ωB97M-V//ωB97X-D3(BJ) run on gaseous SiMe2(OCH2CF3), name: dimethyl(2,2,2-trifluoroethoxo)silicon (remark: not checked against measurements) finished: AIE (cation rearranges) = 5.79 eV
r²SCAN ΔSCF on r²SCAN+rVV10 geometries run on hydroxylated monoclinic HfO2(-111) surface (2.3 terminal OH/nm², 2.3 bridging OH/nm²), surface O atom (bonded to 2 H and Hf; accepting an H bond from O, donating an H bond to Se; 0.2 Å above the adsorbate-free surface's top heavy atom) beside reacted H2Se (split into HSe (on Hf) and H (on O)), adsorbate coverage of 0.76 per nm² (remark: its lab check passed, but had no case like this; other products may be lower) finished: O 1s binding energy (referenced to the vacuum level of the adsorbate-free surface, calibrated to one measured line) = 538.64 eV, binding energy offset of the oxygen 1s photoemission peak from the substrate's own peak = 3.43 eV, O 1s BE shift from the substrate line (initial-state part only) = 1.96 eV, ΔBE_final(O 1s) vs. substrate peak = 1.47 eV
RPBE//PBE0-D3(BJ) run on gas-phase reaction CH3CHNH → CH3CN + H2 (remark: not checked against measurements) finished: enthalpy change for the reaction at 298 K = 28.8 kJ/mol
HSE06 on r²SCAN geometries run on a-InGaZnO4 (low density, 5.53 g/cc), O atom (bonded to 2 In, 1 Ga and 1 Zn; to 1 In, 1 Ga and 1 Zn without the defect; 2.35 Å from the defect) at interstitial H (charge -1; as H on metal; nearest metals Zn at 1.7 Å, Ga at 1.8 Å, Zn at 2.2 Å, Ga at 2.9 Å and Ga at 3.1 Å) (remark: such values missed their lab check; a learned potential made the glass; usually not the lowest form at this charge) finished: ¹⁷O quadrupolar coupling constant C_Q = 5.45 MHz
DFT (r2SCAN) run on α-Al2O3 in R-3c, germanium on the aluminum site complexed with interstitial hydrogen (Ge_Al–H_i), charge -1, C3 symmetry, local vibrational mode: the 2nd highest of 2, a bend or wag of H across its bonds to Ge and Al, 2-fold degenerate finished: Δω_harm (H→D at the defect) = -311.9 cm-1, harmonic H/D frequency ratio with the defect's H replaced by D = 1.352
LAK on r²SCAN geometries run on amorphous In-Ga-Zn oxide (In:Ga:Zn = 4:2:3), In atom (bonded to 5 O and 1 H; to 5 O without the defect; 2.16 Å from the defect) at an O vacancy holding one H (charge +1; as H on metal; the missing O was bonded to 1 In, 1 Ga and 1 Zn; nearest metals Ga at 2.0 Å, Zn at 2.0 Å, In at 2.2 Å, In at 3.2 Å and In at 3.3 Å) (remark: such values missed their lab check, which had only other elements; a learned potential made the glass; includes a lasting rearrangement of the glass) finished: ¹¹⁵In quadrupole coupling C_Q (eQV_zz/h) = -212 MHz
r²SCAN-D4//PBE0-D3(BJ) run on the gas-phase reaction [Sc(OEt)3]2 → 2 Sc(OEt)3 (remark: not checked against measurements) finished: heat of dissociation at 298 K = 261.3 kJ/mol
HISS run on regular Al-O bond near the interface of Al2O3 on Ga-terminated GaAs(001), 1.2 Å into the amorphous Al2O3 from interface 1, the upper cation-terminated (001) face of GaAs against Al2O3, total charge 0, reaction: Al-O + H2 → Al-H + H-O (remark: one path at one site in one model; not checked against measurements) finished: ETS − EIS = 0.62 eV, reverse activation energy = 0.09 eV, total-energy change from initial to final state = 0.53 eV
r²SCAN-D4//ωB97X-D3(BJ) run on ion-pair production in the gas phase (e + Ga(NH2)2 → Ga(NH2)⁺ + NH2⁻ + e) (remark: not checked against measurements) finished: 0 K thermochemical limit for the reaction = 9.66 eV
r²SCAN on r²SCAN+rVV10 geometries run on PSG with a 1:8 P:Si atomic ratio (modeled as Si32P4O74), reaction P=O + H2O → P(OH)-OH of one molecule with one P=O bond, minimum from a search over such bonds (remark: barely checked against measurements; the glass is a bond-switching model; probably about 0.2 eV too low, to judge by coupled cluster on molecules) finished: reaction barrier measured from the free molecule and the empty glass = 0.90 eV
hybrid DFT (HSE06) run on Sn on Se's site in free-standing monolayer 2H-WSe2 (remark: such values missed their lab check) finished: (0/+) defect level above the top of the valence band = 0.18 eV, (0/+) defect level below the bottom of the conduction band = 1.89 eV, CTL (+1/0) w.r.t. vacuum = -5.29 eV, (-/0) defect level above the top of the valence band = 1.27 eV, (-/0) defect level below the bottom of the conduction band = 0.80 eV, CTL (0/-1) w.r.t. vacuum = -4.20 eV
RPBE on r²SCAN geometries run on Ti5Si3 in P63/mcm, Au migration by the vacancy mechanism, on Ti's site, paired with a vacancy of Ti (remark: the same calculation in r2SCAN missed its lab check) finished: activation energy of diffusion at a fixed vacancy concentration = 2.23 eV
r²SCAN+rVV10 run on anatase TiO2 co-doped with 1 Y and 1 Sb on Ti sites per 8 formula units, lowest in energy of the arrangements tried, cell shape and volume relaxed, space group P1 (remark: not checked against measurements) finished: mean distance between titanium and its coordinating neighbours = 1.939 Å, CN_eff(Ti) = 5.7, mean distance between yttrium and its coordinating neighbours = 2.214 Å, CN_eff(Y) = 5.8, mean distance between antimony and its coordinating neighbours = 1.970 Å, CN_eff(Sb) = 6
r²SCAN-D4//PBE0-D3(BJ) run on gas-phase reaction La(NEtMe)3 + H2O → La(NEtMe)2(OH) + HNEtMe (remark: not checked against measurements) finished: ΔH(298 K) of reaction = -72.5 kJ/mol
optB88-vdW//rev-vdW-DF2 run on the reaction H2* + O* → OH* + H* on Si-terminated tetragonal WSi2(112) (remark: not checked against measurements; the surface itself rearranges) finished: reaction energy at infinite separation of the adsorbed species = -0.89 eV
DFT (r2SCAN) run on W in Im-3m, uniaxial tension along [100] superimposed on a constant hydrostatic tensile stress of 2 GPa, other stress components relaxed, stress and strain relative to the hydrostatic state finished: true tensile stress σ at ε = 15% = 32.0 GPa, true tensile stress σ at ε = 17.5% = 31.8 GPa, true tensile stress σ at ε = 20% = 29.4 GPa
r²SCAN+rVV10 run on α-cristobalite SiO2(101) with 4.9 single silanols per nm², after adsorbing 3.7 HCl per nm², 1.63 nm² cell (remark: from a provisional projection) finished: mean ICOHP per Cl-H bond, added Cl with 1 H neighbors = -6.50 eV, avg. Cl-H bond order from ICOBI, added Cl on 1 H = 0.72
hybrid DFT (HSE06) run on HfZrO4 in Pc, W on Hf's site, net spin 2 μB at charge -2 and 1 μB at charge -3 (remark: one charge is never the lowest (negative U); such barriers missed their lab check, and real ones can be far lower) finished: classical electron-capture energy barrier from the crossing of the configuration-coordinate curves, initial charge -2 = 0.17 eV
DFT-LDA run on (Y, Al) co-substituted perovskite SrTiO3 (3 Y on Sr sites and 3 Al on Ti sites per 8 formula units), one quasi-random atomic arrangement, lattice vectors frozen at their stress-free values, symmetry P1, pseudo-cubic axes a, b, c from shortest to longest, one domain at 0 K (remark: the same calculation in r2SCAN+rVV10 missed its lab check; the cell is polar, so this may be a frozen ferroelectric's response; omits the quantum motion that keeps real SrTiO3 non-polar) finished: min. principal dielectric constant (static) = 38.8, intermediate principal static relative permittivity = 68.2, largest principal static dielectric constant = 83.7
RPBE//rev-vdW-DF2 run on dissociation step *COH → *OH + *C on the (110) facet of NiAl terminated by both Al and Ni (remark: not checked against measurements) finished: reaction energy at infinite separation of the adsorbed species = -0.62 eV
rev-vdW-DF2 on r²SCAN+rVV10 geometries run on one Pt atom on free-standing monolayer GaS with one S vacancy in the upper face (remark: not checked against measurements; the path crosses beside the opening; a trap on the path costs more to leave) finished: out-of-plane diffusion barrier across the sheet from the top side, from the landing site = 3.41 eV, through-layer migration barrier for an atom landing on the lower face, relative to its landing site = 0.74 eV
r²SCAN + a Boltzmann size-effect model run on full-Heusler Au2ScAl, Fuchs–Sondheimer p = 0, no grain-boundary scattering, averaged over orientations (remark: not checked against measurements; its bulk resistivity comes from a calculation that missed its lab check; the phonons aren't converged; the lattice has imaginary phonons at 295 K in one or more functionals) finished: thin-film resistivity at 295 K and 5 nm thickness = 53.3 micro-ohm cm, thin-film resistivity at 295 K and 10 nm thickness = 47.5 micro-ohm cm, thin-film resistivity at 295 K and 20 nm thickness = 44.8 micro-ohm cm, thin-film resistivity at 295 K and 50 nm thickness = 43.4 micro-ohm cm
r²SCAN+rVV10 run on clean copper (111) surface, H2O adsorbed on a full inhibitor layer of aniline (bound by aniline → C6H6N* + ½ H2; 5.4 per nm²), 1.48 nm² surface unit cell (remark: the reference surface relaxed to a lower form) finished: adsorption-induced dipole moment per cell, positive if its positive end points away from the surface = 0.09 e Å, adsorption-induced change in work function, ΔW = -0.12 eV, zero-point energy correction to the adsorption energy = 0.10 eV, harmonic adsorption entropy at 250 °C and 1 bar = -152 J/(mol K)
DFT (PBEsol) run on Si-doped anatase TiO2 (4 Si replacing Ti per 8 f.u.), SQS, no configurational averaging, zero-stress cell, space group: P2221, axes: ideal anatase, a ≤ b, single domain, strain-clamped, 0 K (remark: the same calculation in r2SCAN+rVV10 missed its lab check) finished: directionally averaged static relative permittivity εr = 19.4, static κ along the a axis = 21.9, zero-frequency dielectric constant for E ∥ b = 21.9, static εr along c = 14.5
r²SCAN with a full core hole run on amorphous In-Ga mixed oxide with a molar In-to-Ga ratio of 1:1, O atom (neighbours Ga at 1.87 Å (which has 4 O), Ga at 1.88 Å (4 O), Ga at 1.91 Å (3 O); 3.16 Å from the defect) at an O vacancy (charge 0; the missing O was bonded to 2 In and 1 Ga; nearest metals Ga at 1.5 Å, In at 1.7 Å, In at 2.7 Å, Ga at 3.1 Å and Ga at 3.2 Å), broadened by 1 eV, energy scale aligned to the experimental peak of ZnO (remark: such values missed their lab check; a learned potential made the glass) finished: O K-edge absorption onset at a cross section of 0.25 Mb = 532.87 eV, E_centroid (O K-edge XAS, 528–548 eV) = 538.90 eV, energy of the 1st of 4 peaks in the oxygen K-edge X-ray absorption spectrum = 535.3 eV, O K-edge absorption peak energy (2nd of 4 peaks) = 536.5 eV, energy of the 3rd of 4 absorption maxima at the oxygen K edge = 540.3 eV, energy of the 4th of 4 peaks in the oxygen K-edge X-ray absorption spectrum = 544.5 eV
DFT (r2SCAN) run on Ga-substituted wurtzite Al0.75Sc0.25N (8.33% cation-site substitution), (0001) thin film, -1% epitaxial strain, one Al32Sc12Ga4N48 SQS supercell, lowest unconstrained path found for ferroelectric switching of 48 f.u. (remark: not checked against measurements) finished: energy barrier for polarization reversal = 83.0 meV per formula unit
DFT (PBEsol) run on Gd-doped layered hexagonal GaN (41.7% of cation sites, layers held flat), unstressed, disorder represented by a single Ga28Gd20N48 quasirandom cell (remark: not checked against measurements) finished: a-axis lattice constant = 3.653 Å, cell parameter c = 4.847 Å
CCSD(T)//ωB97X-D3(BJ) run on gas-phase reaction e + BOI → BO + I⁺ + 2e (remark: not checked against measurements) finished: 0 K thermochemical limit for the reaction = 13.78 eV
PBEsol + dilute-defect thermodynamics run on Al3V in I4/mmm, vanadium vacancy (Vac_V), D0₂₂ phase (remark: not checked against measurements) finished: effective defect formation energy in the stoichiometric compound at low temperature = 1.29 eV
r²SCAN-D4//ωB97X-D3(BJ) run on gas-phase ion-pair dissociation e⁻ + CuClBr → CuBr⁺ + Cl⁻ + e⁻ (remark: not checked against measurements) finished: 0 K thermochemical limit for the reaction = 9.04 eV
optB88-vdW//rev-vdW-DF2 run on surface reaction HCOOH(ad) → CHOH(ad) + O(ad) on ethylbenzene-modified Mo(110) (1.7 molecules nm⁻²), 1.75 nm² cell, PhEt: ethylbenzene (remark: the same calculation in rev-vdW-DF2 missed its lab check on clean surfaces' barriers; the search may have missed a lower arrangement of the layer; the clean surface's cell may differ in width) finished: coverage-induced shift of the transition-state energy from its clean-surface value, both relative to the gas phase = 0.12 eV
ωB97M-V//ωB97X-D3(BJ) run on the product complex of the gas-phase reaction Hf(MeCp)2(CH3)2 + Si(OH)2(OSiH3)2 → Hf(OSi(OH)(OSiH3)2)(MeCp)(CH3)2 + MeCpH, singlet; second reactant: a molecular model of a geminal silanol; surface modeled: silica; MeCpH: 1-methylcyclopentadiene (remark: not checked against measurements) finished: relative enthalpy at 298 K (vs. separated reactants) = -52.2 kJ/mol